Computed values

Compound & Space group & Case & Functional & Work function [eV] \\
\hline
tetragonal Mo₅Mn (210) & P4/mmm & - & DFT (r2SCAN) & 4.1 \\
hexagonal Fe₃Ni (202̄1) & P6₃/mmc & - & DFT (r2SCAN) & 4.6 \\
hexagonal Hf₅Sn₃ (101̄0) & P6₃/mcm & - & DFT (r2SCAN) & 4.4 \\
CaV4O6 & Cmcm & (130) surface & DFT (r2SCAN) & 2.3 \\
Rh2Ag & P-3m1 & (01-11) surface & DFT (r2SCAN) & 4.9 \\
cubic TaGe (110) & P2₁3 & - & DFT (PBEsol) & 4.7 \\
orthorhombic Y₄CN (110) & Imma & - & DFT (r2SCAN) & 2.6 \\
tetragonal TcCo₂In₄ (100) & P4/mmm & - & DFT (r2SCAN) & 4.2 \\